Calculated properties

- AuCo2Hf (P4/mmm): BLYP ΔE_f -0.24 eV atom⁻¹